Relaxed structures from a DFT study of S on Sb's site at the Al core of the 30° Shockley partial in AlSb (F-43m)

They can include metastable forms and reference structures, such as a clean host or a free molecule. Learned potentials proposed many of the starting structures, and made any amorphous part.

The defect in the dipole's cell (Al288SSb287, net moment 1 μB), relaxed in r2SCAN:
576
Lattice="23.3494 -21.4254 1.0394 22.1577 21.4254 -0.9375 0 0 17.4789" pbc="T T T"
Sb 13.611 10.247 -0.401
Al 16.151 11.134 -0.265
Al 31.296 11.148 -0.329
Sb 18.73 6.684 -0.214
Sb 26.311 6.673 -0.18
Al 21.259 7.564 -0.177
Al 28.821 7.565 -0.24
Sb 21.231 10.239 -0.189
Sb 28.793 10.234 -0.241
Al 23.755 11.127 -0.184
Sb 16.178 13.82 -0.237
Al 18.72 14.696 -0.154
Al 26.279 14.696 -0.174
Al 18.799 4.009 -0.143
Al 26.39 4.002 -0.12
Sb 23.759 13.802 -0.142
Sb 18.784 17.373 -0.059
Sb 26.308 17.37 -0.089
Al 16.55 0.447 0.037
Al 24.008 0.436 0.038
Al 21.322 18.281 -0.031
Sb 14.086 -0.478 0.098
Al 14.128 -3.156 0.287
Al 29.275 -3.118 0.255
Sb 31.913 -7.559 0.422
Sb 34.472 -3.908 0.424
Al 11.686 -6.837 0.5
Al 34.444 -6.617 0.525
Sb 11.693 -4.21 0.507
Sb 9.142 -7.625 0.646
Al 6.659 -3.139 0.783
Al 37.032 -3.08 0.923
Sb 6.722 -0.451 0.967
Al 4.264 0.474 1.055
Sb 44.87 -0.461 1.175
Al 42.376 0.447 1.241
Sb 4.601 3.137 1.325
Sb 37.198 -0.425 1.39
Al 7.177 3.999 1.405
Sb 7.236 6.684 1.498
Al 37.578 4.087 1.623
Sb 35.083 3.227 1.724
Sb 37.621 6.744 1.654
Al 9.789 7.541 1.696
Sb 12.435 3.065 1.822
Al 32.596 7.588 1.784
Sb 32.581 10.254 1.813
Al 12.341 11.167 1.76
Al 14.963 3.995 1.949
Sb 14.91 6.677 1.865
Sb 30.099 6.68 1.929
Sb 17.427 10.248 1.934
Al 30.194 4.012 1.983
Sb 22.529 6.673 2.016
Al 17.444 7.568 1.958
Al 25.048 7.561 2.007
Sb 25.015 10.233 1.997
Al 19.962 11.129 1.994
Al 27.532 11.121 1.954
Sb 19.977 13.807 2.035
Sb 27.526 13.79 1.992
Sb 10.407 -0.66 2.087
Sb 32.74 -0.46 2.126
Sb 20.083 3.116 2.065
Sb 27.684 3.11 2.053
Al 22.604 4 2.08
Al 22.506 14.699 2.053
Sb 22.556 17.375 2.147
Al 25.082 18.284 2.122
Sb 25.309 -0.457 2.219
Al 12.795 0.429 2.242
Al 20.246 0.446 2.234
Al 27.816 0.438 2.186
Al 22.883 -17.392 2.349
Sb 17.745 -0.451 2.271
Sb 20.346 -18.295 2.372
Sb 22.98 -14.717 2.439
Al 22.995 -6.687 2.447
Sb 22.935 -4.013 2.372
Al 17.878 -3.123 2.394
Al 25.456 -3.128 2.38
Al 17.974 -13.799 2.507
Al 25.514 -13.827 2.452
Sb 17.979 -11.131 2.53
Sb 25.543 -11.149 2.481
Al 28.077 -10.265 2.531
Al 20.497 -10.246 2.482
Sb 20.475 -7.574 2.462
Sb 28.072 -7.586 2.5
Al 15.424 -6.702 2.54
Sb 15.378 -4.03 2.481
Sb 30.564 -4.015 2.482
Al 33.089 -3.087 2.537
Al 30.604 -6.694 2.582
Al 10.402 -3.255 2.646
Al 35.057 0.706 2.611
Sb 33.164 -11.183 2.687
Al 12.941 -10.288 2.667
Sb 12.928 -7.632 2.697
Sb 35.715 -7.558 2.742
Al 7.88 -6.747 2.848
Sb 7.89 -4.087 2.921
Al 38.265 -6.708 2.985
Sb 38.326 -4.029 3.082
Al 8.173 0.435 3.085
Al 40.887 -3.149 3.178
Sb 3.059 -0.458 3.24
Al 0.569 0.456 3.304
Sb 41.143 -0.479 3.412
Al 38.652 0.392 3.524
Sb 8.488 3.079 3.583
Sb 38.793 3.096 3.751
Al 11.071 3.905 3.939
Sb 11.071 6.613 3.912
Al 36.37 7.621 3.857
Al 33.862 4.168 3.95
Sb 33.838 6.806 3.979
Al 13.605 7.549 4.026
Sb 13.61 10.247 3.971
Al 31.319 11.13 4.024
Al 28.837 7.57 4.125
Sb 28.804 10.239 4.124
Al 16.149 11.134 4.111
Sb 16.172 13.819 4.146
Sb 16.265 3.11 4.173
Sb 31.43 3.1 4.164
Al 18.796 4.002 4.233
Al 26.407 4 4.238
Sb 18.727 6.679 4.158
Sb 26.326 6.672 4.185
Al 21.257 7.561 4.195
Sb 21.232 10.237 4.18
Al 23.758 11.128 4.188
Sb 23.767 13.804 4.227
Al 18.713 14.697 4.224
Al 26.29 14.699 4.195
Al 31.518 0.405 4.334
Sb 23.894 3.11 4.269
Sb 18.77 17.374 4.328
Sb 26.336 17.377 4.278
Al 21.307 18.279 4.347
Sb 21.543 -0.451 4.413
Sb 29.022 -0.465 4.413
Al 16.436 0.443 4.429
Al 24.047 0.44 4.397
Sb 24.137 -18.289 4.53
Al 21.663 -3.122 4.547
Sb 13.923 -0.469 4.522
Al 19.135 -17.397 4.597
Al 26.685 -17.391 4.552
Sb 26.773 -14.713 4.64
Al 21.731 -13.821 4.634
Sb 24.261 -7.581 4.641
Al 19.212 -6.686 4.648
Sb 19.153 -4.015 4.578
Sb 26.732 -4.025 4.588
Al 29.256 -3.128 4.631
Sb 19.212 -14.719 4.672
Al 29.318 -13.833 4.712
Sb 21.751 -11.145 4.665
Sb 29.356 -11.147 4.729
Al 24.277 -10.256 4.664
Al 16.724 -10.246 4.726
Sb 16.7 -7.579 4.712
Al 26.789 -6.7 4.671
Al 14.104 -3.139 4.66
Sb 14.218 -11.153 4.823
Al 31.898 -10.26 4.848
Sb 31.915 -7.562 4.791
Sb 34.481 -3.912 4.783
Al 11.645 -6.71 4.873
Al 34.448 -6.62 4.892
Sb 11.608 -4.03 4.886
Sb 9.144 -7.629 5.008
Al 6.704 -3.153 5.151
Al 35.112 0.725 5.229
Al 37.061 -3.103 5.266
Sb 6.909 -0.469 5.283
Al 4.398 0.452 5.396
Sb 44.81 -0.463 5.573
Sb 37.415 -0.475 5.729
Al 42.314 0.447 5.651
Sb 4.613 3.127 5.686
Al 7.183 3.994 5.759
Al 37.601 4.092 5.948
Sb 7.241 6.679 5.859
Sb 37.634 6.749 6.018
Sb 35.11 3.248 6.105
Al 9.792 7.54 6.062
Al 12.34 11.169 6.13
Sb 12.402 3.046 6.203
Sb 14.9 6.663 6.238
Al 32.582 7.632 6.19
Sb 32.574 10.286 6.208
Al 14.944 3.976 6.324
Al 30.155 4.012 6.334
Sb 30.095 6.684 6.303
Al 17.437 7.558 6.328
Sb 17.425 10.24 6.305
Al 27.538 11.113 6.324
Sb 20.099 3.118 6.433
Sb 27.657 3.108 6.437
Al 22.623 4 6.45
Sb 22.537 6.673 6.384
Al 25.057 7.556 6.373
Sb 25.02 10.228 6.366
Al 19.961 11.124 6.363
Sb 19.98 13.801 6.402
Sb 27.525 13.781 6.365
Al 22.509 14.697 6.42
Sb 32.965 -0.391 6.475
Sb 22.564 17.374 6.51
Al 25.089 18.286 6.482
Sb 17.773 -0.453 6.592
Sb 25.285 -0.461 6.611
Al 20.269 0.448 6.577
Al 27.783 0.435 6.587
Al 22.9 -17.391 6.735
Sb 22.93 -4.014 6.748
Al 12.646 0.41 6.723
Sb 20.373 -18.297 6.77
Sb 22.983 -14.714 6.813
Al 25.513 -13.818 6.826
Sb 20.473 -7.571 6.837
Al 22.993 -6.687 6.82
Sb 15.383 -4.031 6.833
Sb 30.59 -3.991 6.844
Al 17.883 -3.124 6.753
Al 25.449 -3.131 6.754
Al 17.983 -13.793 6.87
Sb 17.983 -11.127 6.902
Sb 25.547 -11.14 6.852
Al 28.082 -10.256 6.904
Al 20.5 -10.242 6.854
Sb 28.083 -7.574 6.87
Al 15.431 -6.702 6.9
Al 30.618 -6.676 6.948
Al 33.119 -3.044 6.889
Al 12.942 -10.285 7.01
Sb 12.933 -7.631 7.012
Sb 33.164 -11.185 7.057
Sb 35.709 -7.556 7.116
Al 7.883 -6.77 7.223
Al 10.384 -3.259 7.162
Sb 7.876 -4.109 7.316
Al 38.254 -6.696 7.367
Sb 38.297 -4.011 7.478
Al 40.859 -3.136 7.56
Sb 3.097 -0.455 7.557
Al 0.605 0.457 7.637
Al 8.017 0.464 7.566
Sb 10.391 -0.657 7.714
Sb 41.036 -0.458 7.831
Al 38.534 0.476 7.978
Sb 8.457 3.101 7.963
Sb 38.778 3.151 8.127
Al 36.372 7.627 8.217
Al 11.055 3.911 8.317
Al 33.859 4.089 8.326
Sb 11.064 6.617 8.285
Sb 33.859 6.747 8.343
Sb 13.609 10.248 8.34
Al 13.602 7.55 8.396
Al 31.309 11.128 8.417
Sb 16.279 3.11 8.538
Sb 31.402 3.135 8.53
Sb 18.732 6.683 8.526
Al 28.834 7.557 8.501
Sb 21.233 10.238 8.549
Sb 28.8 10.226 8.5
Al 16.15 11.134 8.48
Sb 16.177 13.819 8.513
Al 31.626 0.474 8.628
Al 18.802 4.008 8.595
Al 26.416 3.999 8.631
Sb 26.322 6.669 8.563
Al 21.261 7.563 8.562
Al 23.758 11.125 8.554
Sb 23.761 13.8 8.596
Al 18.719 14.697 8.588
Al 26.281 14.694 8.563
Sb 26.309 17.368 8.649
Sb 23.898 3.109 8.652
Sb 18.782 17.375 8.684
Al 21.321 18.282 8.711
Sb 14.088 -0.479 8.838
Sb 21.509 -0.449 8.794
Sb 29.118 -0.45 8.752
Al 16.552 0.448 8.776
Al 24.017 0.437 8.779
Sb 24.15 -18.29 8.91
Al 26.697 -17.393 8.92
Al 21.654 -3.121 8.92
Al 19.139 -17.388 8.975
Sb 19.212 -14.711 9.043
Sb 26.778 -14.714 9.006
Al 21.733 -13.817 9.006
Sb 21.757 -11.141 9.034
Al 24.281 -10.252 9.035
Sb 24.269 -7.576 9.011
Al 19.203 -6.683 9.02
Al 26.797 -6.691 9.039
Sb 19.142 -4.011 8.951
Sb 26.746 -4.014 8.955
Al 14.129 -3.157 9.026
Al 29.273 -3.119 8.993
Al 29.324 -13.84 9.078
Sb 29.358 -11.153 9.099
Al 16.716 -10.245 9.094
Sb 16.689 -7.576 9.085
Sb 14.202 -11.136 9.192
Al 31.897 -10.261 9.217
Sb 31.91 -7.562 9.161
Al 11.688 -6.841 9.238
Sb 11.695 -4.213 9.246
Sb 34.458 -3.909 9.156
Al 34.441 -6.617 9.265
Sb 9.147 -7.641 9.389
Al 6.66 -3.143 9.52
Al 37.011 -3.061 9.658
Sb 6.721 -0.454 9.706
Al 4.264 0.474 9.795
Sb 44.867 -0.461 9.919
Al 42.373 0.449 9.983
Sb 37.171 -0.394 10.133
Sb 4.602 3.137 10.066
Al 7.178 4 10.145
Sb 7.236 6.685 10.239
Al 37.593 4.103 10.338
Sb 37.627 6.757 10.388
Al 9.79 7.543 10.437
Al 12.342 11.171 10.5
Sb 12.435 3.065 10.559
Sb 35.08 3.315 10.552
Sb 14.91 6.677 10.604
Al 32.602 7.588 10.557
Sb 32.584 10.253 10.583
Al 14.963 3.996 10.686
Sb 30.104 6.68 10.683
Al 17.445 7.566 10.696
Al 25.05 7.561 10.744
Sb 17.429 10.246 10.674
Sb 25.017 10.232 10.736
Al 19.963 11.129 10.732
Al 27.534 11.12 10.691
Sb 27.528 13.789 10.73
Sb 10.41 -0.661 10.819
Sb 20.085 3.115 10.803
Sb 27.7 3.11 10.825
Al 22.606 4 10.817
Al 30.213 4.011 10.758
Sb 22.531 6.673 10.755
Sb 19.979 13.807 10.773
Al 22.508 14.699 10.791
Sb 32.76 -0.442 10.888
Al 27.83 0.437 10.925
Sb 22.558 17.375 10.885
Al 25.084 18.283 10.86
Sb 17.745 -0.451 11.009
Sb 25.319 -0.454 10.961
Al 12.797 0.43 10.979
Al 20.247 0.446 10.972
Al 22.892 -17.391 11.111
Sb 22.938 -4.011 11.113
Al 17.879 -3.123 11.134
Al 25.459 -3.126 11.121
Sb 20.358 -18.295 11.153
Sb 22.983 -14.716 11.183
Al 17.98 -13.791 11.238
Al 25.516 -13.825 11.195
Sb 25.545 -11.146 11.223
Al 20.501 -10.242 11.221
Sb 20.477 -7.57 11.203
Sb 28.075 -7.581 11.241
Al 22.997 -6.684 11.187
Sb 15.379 -4.029 11.221
Sb 30.568 -4.007 11.221
Sb 17.983 -11.125 11.268
Al 28.079 -10.262 11.272
Al 15.425 -6.701 11.28
Al 30.607 -6.688 11.321
Al 33.094 -3.077 11.274
Sb 33.164 -11.181 11.428
Al 12.941 -10.286 11.404
Sb 12.928 -7.63 11.438
Al 10.403 -3.257 11.383
Al 35.047 0.796 11.355
Sb 35.714 -7.552 11.483
Al 7.882 -6.749 11.585
Al 38.259 -6.688 11.727
Sb 7.892 -4.089 11.658
Sb 38.309 -4 11.826
Al 8.175 0.435 11.819
Al 40.879 -3.144 11.917
Sb 3.061 -0.459 11.979
Al 0.573 0.457 12.043
Sb 41.13 -0.472 12.154
Al 38.637 0.396 12.262
Sb 8.492 3.078 12.32
Sb 38.727 3.097 12.509
Al 36.372 7.631 12.587
Al 11.073 3.906 12.678
Sb 11.072 6.614 12.651
Sb 13.611 10.248 12.709
Al 33.942 4.139 12.823
Sb 33.856 6.78 12.77
Al 13.607 7.549 12.765
Al 16.149 11.137 12.848
Al 31.311 11.144 12.773
Sb 16.263 3.11 12.911
Sb 18.726 6.678 12.896
Sb 26.321 6.674 12.927
Al 21.255 7.562 12.932
Al 28.83 7.576 12.865
Sb 21.232 10.238 12.918
Sb 28.8 10.244 12.866
Al 23.757 11.129 12.924
Sb 16.172 13.825 12.88
Al 26.29 14.7 12.932
Sb 23.885 3.11 13.011
Sb 31.488 3.102 12.958
Al 18.793 4.002 12.969
Al 26.394 4.002 12.984
Sb 23.768 13.805 12.965
Al 18.714 14.699 12.961
Sb 26.337 17.378 13.016
Al 24.043 0.439 13.133
Al 31.529 0.406 13.094
Sb 18.77 17.377 13.063
Al 21.308 18.28 13.084
Sb 21.54 -0.452 13.151
Sb 29.031 -0.459 13.159
Al 16.436 0.443 13.167
Sb 24.15 -18.29 13.282
Al 26.694 -17.389 13.297
Sb 19.152 -4.017 13.319
Sb 26.739 -4.021 13.33
Al 21.662 -3.124 13.287
Sb 13.923 -0.469 13.26
Al 19.1 -17.395 13.361
Sb 19.203 -14.721 13.41
Sb 26.777 -14.711 13.382
Al 21.728 -13.823 13.376
Sb 21.748 -11.147 13.405
Al 24.276 -10.256 13.405
Sb 24.262 -7.58 13.382
Al 19.211 -6.688 13.388
Al 26.792 -6.696 13.412
Al 14.104 -3.139 13.399
Al 29.264 -3.122 13.374
Al 29.321 -13.83 13.453
Sb 29.359 -11.143 13.47
Al 16.724 -10.248 13.464
Sb 16.7 -7.582 13.453
Sb 31.916 -7.555 13.531
Sb 34.475 -3.905 13.523
Sb 14.216 -11.147 13.564
Al 31.899 -10.255 13.589
Al 11.645 -6.707 13.613
Al 34.449 -6.618 13.635
Sb 11.608 -4.028 13.625
Sb 9.141 -7.618 13.752
Al 6.705 -3.151 13.887
Al 37.033 -3.064 14.007
Sb 6.913 -0.467 14.019
Al 35.097 0.897 13.984
Al 4.403 0.452 14.133
Sb 44.81 -0.462 14.31
Al 42.314 0.448 14.387
Sb 4.624 3.126 14.427
Sb 37.366 -0.407 14.48
Al 7.191 3.994 14.498
Sb 7.245 6.68 14.598
Al 37.443 4.038 14.686
S 35.117 3.3 14.79
Sb 37.578 6.7 14.755
Al 9.795 7.541 14.802
Sb 12.404 3.047 14.942
Al 32.571 7.646 14.938
Al 12.343 11.17 14.869
Sb 14.901 6.663 14.977
Sb 30.087 6.692 15.045
Sb 17.426 10.24 15.041
Sb 32.57 10.296 14.953
Al 14.945 3.977 15.063
Al 30.143 4.021 15.079
Sb 22.531 6.674 15.123
Al 17.438 7.559 15.066
Al 25.049 7.561 15.111
Sb 25.014 10.232 15.105
Al 19.961 11.124 15.1
Al 27.531 11.119 15.063
Sb 19.981 13.802 15.139
Sb 27.522 13.787 15.105
Sb 33.002 -0.319 15.238
Sb 20.088 3.117 15.171
Sb 27.649 3.108 15.176
Al 22.608 4.001 15.186
Al 22.51 14.698 15.158
Sb 22.565 17.374 15.247
Al 25.091 18.286 15.22
Sb 17.77 -0.454 15.331
Sb 25.274 -0.464 15.348
Al 20.265 0.447 15.315
Al 27.769 0.435 15.323
Sb 20.364 -18.297 15.511
Al 22.897 -17.387 15.475
Sb 22.926 -4.022 15.487
Al 17.881 -3.125 15.493
Al 25.446 -3.135 15.493
Al 12.646 0.411 15.46
Sb 22.983 -14.712 15.552
Al 17.954 -13.838 15.608
Al 25.516 -13.814 15.565
Sb 17.96 -11.161 15.641
Sb 25.551 -11.135 15.592
Al 20.482 -10.263 15.593
Al 28.088 -10.245 15.643
Sb 20.464 -7.587 15.577
Sb 28.095 -7.56 15.61
Al 15.43 -6.702 15.64
Al 22.985 -6.697 15.56
Sb 15.381 -4.032 15.573
Sb 30.619 -3.956 15.587
Al 33.16 -3.003 15.64
Al 30.633 -6.652 15.69
Sb 33.166 -11.183 15.796
Al 12.94 -10.282 15.752
Sb 12.931 -7.628 15.752
Sb 35.712 -7.554 15.854
Al 10.384 -3.255 15.901
Al 7.876 -6.757 15.962
Al 38.255 -6.686 16.095
Sb 7.874 -4.099 16.056
Sb 38.296 -3.996 16.2
Al 40.862 -3.135 16.295
Sb 3.1 -0.455 16.293
Al 8.02 0.463 16.304
Sb 10.394 -0.655 16.45
Al 0.608 0.457 16.372
Sb 41.04 -0.457 16.565
Al 38.538 0.461 16.728
Sb 8.46 3.1 16.704
Sb 38.692 3.142 16.844
Al 33.929 4.035 16.966
Sb 11.065 6.616 17.024
Sb 33.878 6.7 17.044
Al 36.373 7.625 16.966
Al 11.057 3.91 17.057
Al 13.603 7.549 17.135
Sb 31.442 3.133 17.227
Sb 16.276 3.11 17.278
Al 31.595 0.47 17.375
Sb 23.879 3.107 17.385
Sb 21.502 -0.453 17.532
Sb 29.094 -0.449 17.487
Sb 24.157 -18.29 17.641
Al 19.084 -17.389 17.684
Al 26.702 -17.391 17.655
Sb 26.78 -14.713 17.743
Al 21.724 -13.823 17.743
Sb 24.267 -7.578 17.749
Sb 19.139 -4.016 17.69
Sb 26.747 -4.015 17.693
Al 21.65 -3.124 17.658
Sb 19.197 -14.718 17.783
Al 29.326 -13.839 17.816
Sb 29.36 -11.151 17.837
Sb 21.75 -11.147 17.773
Al 16.713 -10.253 17.835
Al 24.277 -10.255 17.773
Sb 16.686 -7.583 17.824
Al 19.2 -6.688 17.759
Al 26.796 -6.691 17.778
Sb 14.198 -11.14 17.931
Al 31.899 -10.259 17.955
